DFT results

zinc-blende SiGe (space group F4̄3m), point defect Kᵢ, alloy with ordered site occupancies, in the most stable geometry found along its diffusion pathway
functional: r2SCAN meta-GGA
remark: a rival form or path lies close; not checked against measurements
relaxation volume (charge +1, Fermi level at the valence band top): 29.8 Å³
relaxation volume (charge +1, Fermi level at the conduction band bottom): 27.0 Å³

InGaZnO4 (space group P2/m), Li on Zn's site next to a vacancy of O, with its cations ordered, in its lowest form at each charge
functional: r2SCAN meta-GGA
remark: not checked against measurements
relaxation volume (charge -1, Fermi level at the valence band top): -4.0 Å³
relaxation volume (charge -1, Fermi level at the conduction band bottom): -7.2 Å³
slope of the formation energy with tensile biaxial strain in the (001) plane (charge -1, Fermi level at the valence band top): -5 meV/%
slope of the formation energy with tensile strain under uniaxial stress along [100] (charge -1, Fermi level at the valence band top): 15 meV/%

diamond cubic Si (space group Fd-3m), In on Si's site next to interstitial F, in its lowest form at each charge
functional: DD-r2SCAN
relaxation volume (charge 0): 23.2 Å³
slope of the formation energy with tensile biaxial strain in the (001) plane (charge 0, minimum over orientations): -186 meV/%
slope of the formation energy with tensile biaxial strain in the (001) plane (charge 0, maximum over orientations): -173 meV/%
slope of the formation energy with tensile strain under uniaxial stress along [110] (charge 0, minimum over orientations): -122 meV/%
slope of the formation energy with tensile strain under uniaxial stress along [110] (charge 0, maximum over orientations): -52 meV/%

beta-Ga₂O₃, point defect Ca(Ga), lowest-energy structure taken separately for each charge
functional: HSEsol
remark: not checked against measurements
relaxation volume (charge +1, Fermi level at the valence band top): 10.6 Å³
relaxation volume (charge +1, Fermi level at the conduction band bottom): 17.7 Å³